Calculated properties

With r²SCAN, initial state alone, we obtain for CaO (space group P63/mmc) (element: O) an average oxygen 1s XPS binding energy (initial-state estimate) of 525.84 eV and a largest initial-state O 1s core-level shift between any two sites of 0.30 eV.
With r²SCAN, initial state alone, we obtain for rhombohedral BTO (space group R3m) (element: O) an average oxygen 1s XPS binding energy (initial-state estimate) of 526.47 eV and a largest initial-state O 1s core-level shift between any two sites of 0.00 eV.